Computed values

[DD-RSH-CAM] ordered Sc₀.₁₂₅Al₀.₈₇₅N (space group Cm, #8), Ta substitutional on Al, ordered compound, not a random alloy, Wyckoff site 2a, 4 × N at d_avg = 1.91 Å: nearest-neighbor Ta-N distance (charge state +2) = 1.91 angstrom, distance of the Ta atom from the lattice site, charge +2 = 0.08 angstrom, nearest-neighbor Ta-N distance (charge state +1) = 1.98 angstrom, distance of the Ta atom from the lattice site, charge +1 = 0.23 angstrom, nearest-neighbor Ta-N distance (charge state 0) = 2.00 angstrom, distance of the Ta atom from the lattice site, charge 0 = 0.25 angstrom